Computed values

* bare Cu(111), reaction RuO4 → RuO4* (between the inhibitors) at a full inhibitor layer of butanoic acid (bound by nPrCOOH → C4H7O2* + ½ H2; 6.1 per nm²), less one molecule per cell,, 1.48 nm² cell, gas at 10 Pa: transition-state theory on optB88-vdW//r2SCAN+rVV10 (remark: not checked against measurements; from a constrained structure, not a true saddle; the inhibitors move aside, over an unknown barrier; the top may be a constrained point on the way into the layer; with estimated vibrations) log10 of the rate constant of the reverse reaction in s⁻¹ at 250 °C -3.7, log10 of the reaction probability at 250 °C 0.0
* clean W(110) surface, dicarbonyl(methylcyclopentadienyl)(nitrosyl)molybdenum adsorbed on a full inhibitor layer of aniline (bound by aniline → C6H6N* + ½ H2; 2.0 per nm²), less one molecule per cell,, simulation cell cross-section 1.48 nm²: transition-state theory on optB88-vdW//r2SCAN+rVV10 (remark: not checked against measurements; the adsorbed molecule has taken so much charge that it has all but reacted; with estimated vibrations) Arrhenius parameter Ea of molecular desorption at 250 °C 5.46 eV, 150 °C rate constant for desorption as the intact molecule, as log10(k/s⁻¹) -42.9, 250 °C rate constant for desorption as the intact molecule, as log10(k/s⁻¹) -30.5, 350 °C rate constant for desorption as the intact molecule, as log10(k/s⁻¹) -22.1
* Pt3 cluster adsorbed on monolayer MoS2, putative global minimum, unreacted with the surface: rev-vdW-DF2 (remark: the same calculation in r2SCAN+rVV10 missed its lab check; the program warned about an electronic state) average binding energy per atom of the supported cluster, free-atom reference (positive = bound) 3.62 eV
* amorphous InGaZnO4 with 6.9 OH per nm², surface Ga atom (bonded to 5 O; 4.4 Å below the adsorbate-free surface's top heavy atom) beside reacted SiH2I2 (split into SiH2 (on O), I (on Zn) and I (on In)), coverage 0.86 per nm²: PBEsol ΔSCF on r2SCAN+rVV10 geometries (remark: its lab check passed, but had no case like this; one small patch, and a learned potential made the glass; the surface is metastable, as it has a lower form; other products may be lower) Ga 2p3/2 core-level shift with respect to the substrate line 0.24 eV
* vacuum-separated HfO2 (-111) slab containing 6 cation layers and constructed from the monoclinic structure (space group P21/c), bare, doped with 1 La for Hf and 1 interstitial H per 44 Å² cell, dopants in the outermost cation layer: r2SCAN+rVV10 (remark: not checked against measurements) average ECN of La 5.9, average La–ligand distance in the first coordination shell 2.385 Å, mean Bader charge qB of lanthanum 2.16 e, shortest interatomic distance between La and H 3.38 Å, mean change of the bond vectors well away from the dopants 0.01 Å
* vacuum-separated Hf0.5Zr0.5O2 (111) slab containing 3 cation layers and constructed from the monoclinic structure (space group P21/c), alternating Hf and Zr planes, 4 H2O adsorbed per 49 Å² cell on each surface: r2SCAN+rVV10 (remark: not checked against measurements; sensitive to the arrangement of H; the k-mesh can miss a band edge) electron affinity from the bulk band edge for the surface with the higher vacuum level 2.12 eV, electron affinity χ of the lower-E_vac face, referenced to the bulk conduction band minimum 2.01 eV
* a-SiO2 with a surface OH coverage of 4.1 per nm², reaction [C5H9O2]* + HfCl4 → Cl* + [C5H9O2]HfCl3 at a full inhibitor layer of pivalic acid (bound by tBuCOOH + OH* → C5H9O2* + H2O; 2.8 per nm²), simulation cell cross-section 1.45 nm²: ωB97M-V//r2SCAN+rVV10 (remark: not checked against measurements; one patch of a glass that a learned potential made; the slab has a lower form) energy change of reaction from isolated reactants to adsorbed products -0.71 eV, reaction energy to the fully separated products, referenced to the separated reactants 0.33 eV
* 4H-carborundum, C_i-C_i associate, 4H polytype, charge 0, on the C site with 4 Si at 1.88 to 1.90 Å, atom: C with 1 C at 1.45 Å and 3 Si at 1.82 to 1.86 Å, bonded to the defect's own C: r2SCAN ΔSCF (remark: such values missed their lab check) C 1s binding energy shift with respect to the corresponding site in the pristine bulk -0.44 eV, C 1s XPS chemical shift vs. the mean of all carbon sites in the defect-free crystal -0.47 eV, initial-state contribution to the C 1s core-level shift relative to the same site in the perfect crystal -0.56 eV, final-state relaxation contribution to the C 1s BE shift from the perfect-lattice value at the same site 0.12 eV
* a-In–Ga–Zn–O with cation ratio In:Ga:Zn = 5:1:3, O atom (neighbours Ga at 1.85 Å (which has 4 O), Zn at 1.97 Å (4 O), In at 2.24 Å (6 O), Zn at 2.47 Å (4 O)), pristine, quenched model 2, 1 eV broadening, energies calibrated against the measured ZnO peak: LAK with a full core hole on r2SCAN geometries (remark: such values missed their lab check; a learned potential made the glass) O K-edge absorption threshold (taken at a cross-section of 0.25 Mb) 531.94 eV, O K-edge XAS centroid (528–548 eV) 538.10 eV, oxygen K-edge absorption peak energy (1st of 2 peaks) 534.1 eV, energy of the 2nd of 2 maxima in the oxygen K-edge X-ray absorption spectrum 537.1 eV
* hydroxylated MgO (111) surface carrying 13.1 bridging OH per square nanometre, reaction O-H* + O-Mg(C5H5)* → (O)2Mg* + CpH (later ligand exchange; following O-H* + MgCp2 → O-Mg(C5H5)* + CpH; the grafted Mg is bonded to one O and two OH of the surface), periodic surface cell, 0.91 nm²: RPBE//r2SCAN+rVV10 (remark: not checked against measurements) reaction energy to the separated products 1.85 eV
* tetragonal P42/nmc ZrO2 with Gd and Nb substituting 3.12% and 3.12% of the cations, respectively, cell and ions relaxed to zero stress, single Zr30GdNbO64 SQS cell: r2SCAN+rVV10 (remark: not checked against measurements) BH 191 GPa, arithmetic mean of the Voigt and Reuss shear moduli 71 GPa
* isolated slab with 5 metal-atom layers built from bulk antipolar Pbca HfO2 in the (211) orientation, clean surfaces, biaxial strain ε = +1.5%, indices of the 10.0 × 5.2 × 5.0 Å bulk cell: one-shot HSE06 on r2SCAN+rVV10 orbitals and geometries (remark: not checked against measurements; the k-mesh can miss a band edge) electron affinity (EA) based on the bulk conduction band edge, averaged over the top and bottom surfaces 2.17 eV
* FeB-type hafnium monosilicide, (110) single crystal, transport along [001], fully diffuse surface scattering (p = 0): r2SCAN + a Boltzmann size-effect model (remark: not checked against measurements; its bulk resistivity comes from a calculation that missed its lab check) electrical resistivity at T = 295 K for a square cross-section interconnect line with 5 nm width 79.0 μΩ-cm, electrical resistivity at T = 295 K for a square cross-section interconnect line with 10 nm width 48.9 μΩ-cm, electrical resistivity at T = 295 K for a square cross-section interconnect line with 20 nm width 33.3 μΩ-cm
* the gas-phase dissociative ionization e⁻ + SiMe2(OSiMe3)2 → CH3Si(O)(CH3)OSi(CH3)3 + SiMe3⁺ + 2 e⁻, parent molecule: octamethyltrisiloxane: r2SCAN-D4//ωB97X-D3(BJ) (remark: not checked against measurements) reaction threshold energy from thermochemistry at 0 K 11.87 eV
* wurtzite aluminium nitride in P6_3mc, V_Al-H_i associate, charge +1, spin 3/2, about Cs symmetry, nucleus: H with 1 N at 1.02 Å, part of the defect, 2.61 Å from the atom with the most spin: DD-PBE0 on HSE06 geometries (remark: a state with opposed spins is lower; the ground state is unsure) isotropic component of the ¹H hyperfine tensor 0.17 MHz, electron–nuclear dipolar coupling A_dip of ¹H (A∥ = A_iso + 2A_dip) 1.96 MHz, ∫(ρ↑ − ρ↓) dV over the atom's Voronoi cell 0.047 electrons
* gaseous GeCl2(thf)⁺, doublet, cation of: dichloro(tetrahydrofuran)germanium: ωB97X-D3(BJ) zero-point vibrational energy 3.345 eV